DFT results

Calculations on a Ca atom occupying an Ir lattice site (Ca_Ir) in D019 MoIr3 (1 in 18) with vdW-DF3-opt1 (remark: doubtful: it includes the strain energy of another functional's geometry) yield a substitution energy of 2.39 eV.
Calculations on an In atom occupying a Ga lattice site (In_Ga) in WNi6Ga (space group P4/mmm) (1 in 4) with r2SCAN yield a substitution energy of 0.93 eV.